Computed values

- Ba3 Fe1 O8 Ru1 in R3m, no. 160: MS0 density of electronic states g(E) within roughly 0.4 eV on either side of the Fermi level 0.419 states/eV per atom, degree of spin polarisation around EF -70.00 %, maximum local spin moment 0.878 Bohr magnetons
- Ag1 Cr1 F2 Te1 in P4/mmm, no. 123, up-up-down spin configuration: SCAN+rVV10 density of electronic states g(E) within roughly 0.4 eV on either side of the Fermi level 0.225 states/eV per atom, degree of spin polarisation around EF 5.64 %, maximum local spin moment 3.297 Bohr magnetons